DFT results

Cs2NaNbOF5 [I4mm] / r²SCAN shifted to the HSE06 gap / static refractive index n(0) 1.59 / ε<sub>inf</sub> 2.52 / refractive index at 589 nm 1.60 / static electronic birefringence 0.097 / birefringence value (Δn) at λ = 589 nm 0.104 / Abbe number V<sub>d</sub> 64